Simulation summary

orthorhombic ordered Ta₁.₅Nb₀.₅Au₃ (Amm2, orthorhombic) | LDA (remark: doubtful: it includes the strain energy of another functional's geometry) | energy of mixing from Nb2Au3 and Ta2Au3 in the I4/mmm structure -1.794 meV/atom